rev-vdW-DF2 predicts that HfTe2 (space group P-3m1, no. 164) has a volume of 31 Å³ per atom.
PBE+D3(BJ) predicts that CuAlH4 (space group Cmmm, no. 65) has a volume of 8 Å³ per atom.